Computed values

[HSE06 ΔSCF on r2SCAN+rVV10 geometries] H-capped Si(111) with H bonded 1:1 to the top-layer Si atoms, surface Si atom (bonded to 3 Si, and to O of the adsorbate; level with the adsorbate-free surface's top heavy atom) beside reacted acetylacetone (enol) (turned into C5H9O2 (with H from the slab, on Si)), adsorbed at a surface density of 0.87 × 10¹⁴ per cm² (remark: other products may be lower): core-level Si 2p3/2 binding energy (from the vacuum level of the adsorbate-free surface, calibrated to one measured line) = 104.86 eV, core-level Si 2p3/2 binding-energy shift (relative to the substrate's own line) = 0.80 eV